With PBEsol, we obtain for BeZnSiGeAs<sub>4</sub> (space group P1) a formation energy of -0.15 eV atom⁻¹.